Co2Pd7Ni5 [P3m1] | EAM (force field) | stiffness matrix element C44: 39.81 GPa | ν (Hill average): 0.356
Ag7AuAl2Sb [Cm] | PBEsol | density of states within about 0.4 eV of the Fermi energy: 0.290 states/eV per atom | G_VRH: 26.95 GPa | Young's modulus E in the Hill approximation: 74.74 GPa | ν (Hill average): 0.387 | polycrystalline longitudinal sound velocity: 3.829 km/s | polycrystalline shear wave velocity: 1.646 km/s